DFT results

MgZrCoIn (space group P4₂/mmc, tetragonal)
functional: PBEsol
magnetic moment: 0.0 Bohr magnetons per atom

Y2S2Te (space group Immm)
functional: r²SCAN
formation energy per atom: -2.2 eV atom⁻¹

ZrPtAl (space group P6̄2m, hexagonal), -2% axial strain in the [11̄00] direction
functional: MS-B86bl
remark: doubtful: the average over energy may be far from the value at the Fermi level itself, and can even change the other way
density of states within about 0.2 eV of the Fermi energy: 0.668 states/eV per atom

Ba₃Sr₃Pb₂SbGe₃ (space group C2, monoclinic), -2% isotropic strain within the (010) plane
functional: r²SCAN
longest Ge–neighbour distance in the first coordination sphere: 2.874 Å
ε_⊥ (normal to the (010) plane): 1.345 %

ordered Zn₀.₄Hg₀.₆Te (space group I4̄m2, tetragonal)
functional: Stillinger-Weber (force field)
second-order elastic constant C44: 17.82 GPa
Poisson's ratio (Voigt–Reuss–Hill average): 0.343
polycrystalline longitudinal elastic wave velocity v_l: 3.062 km/s
polycrystalline shear wave velocity: 1.495 km/s
elastic Debye temperature θ_D: 158.4 K

C₂N₂S₂Se (space group Pnma, orthorhombic), +3.6% isotropic strain within the (001) plane
functional: r²SCAN+D3(BJ)-ATM
electron effective mass m*: 0.83 m0

Cu₄In₄Se₇S (space group Imm2, orthorhombic), -3.6% axial strain in the [010] direction
functional: PBEsol
E(ε) − E(0): 6.888 meV per atom
σ (uniaxial, tension positive): -2.506 GPa

SrFe₂O₆ (space group P6₃/mcm, hexagonal), using the SrRu₂O₆ cell parameters
functional: MACE-MPA-0 (machine-learned potential)
Voigt–Reuss–Hill shear modulus: 26.28 GPa
Young's modulus (Voigt–Reuss–Hill average): 67.40 GPa
second-order elastic constant C11: 115.7 GPa
second-order elastic constant C12: 38.83 GPa
second-order elastic constant C13: 34.97 GPa
second-order elastic constant C33: 52.60 GPa

FeIr4In3 (space group P4/mmm)
functional: r²SCAN-L
density of states within about 0.2 eV of the Fermi energy: 0.416 states/eV per atom
spin polarisation in the vicinity of the Fermi level: -25.13 %
highest spin moment of any atom: 3.248 μ_B

Rb₂MoOCl₅ (space group I4mm, tetragonal), -1% isotropic strain within the (110) plane
functional: r²SCAN
atomic volume: 27 Å³/atom

Mo₅Cu (space group C2/m, monoclinic)
functional: r²SCAN+rVV10
remark: doubtful: it includes the strain energy of another functional's geometry
formation energy per atom: 0.3 eV atom⁻¹

CeAu₂Sn₂ (space group I4/mmm, tetragonal)
functional: r²SCAN
spin polarisation in the vicinity of the Fermi level: 73.71 %

Sc₄LiAg₃ (space group P4/mmm, tetragonal)
functional: MS-B86bl
atomic volume: 20 Å³/atom

MoNi2 (space group P6/mmm)
functional: r²SCAN+SOC
density of states within about 0.2 eV of the Fermi energy: 0.835 states/eV per atom

Nb₃VCo₂Si₄ (space group C2, monoclinic)
functional: PET-OMat-S (machine-learned potential)
remark: without LO-TO splitting
maximum zone-center phonon frequency (no LO-TO splitting): 487 cm^-1

FeNbF₆ (space group Fm3̄m, cubic), magnetic moments reversed on every other (001) plane
functional: PBEsol
density of states within about 0.4 eV of the Fermi energy: 0.607 states/eV per atom
highest spin moment of any atom: 3.468 μ_B
energy relative to the ferromagnetically initialized state: 94.76 meV per Fe atom